Computed values

Q: What does HSE06 on r2SCAN geometries give for Mn solute atom at an Zn lattice site, coherent TB on (111), in zinc monoselenide (ZnSe) in F-43m (ortho-twin, in the 0 charge state) (remark: not checked against measurements)?
A: The segregation energy (on the site nearest the fault plane, negative if bound) is -0.010 eV.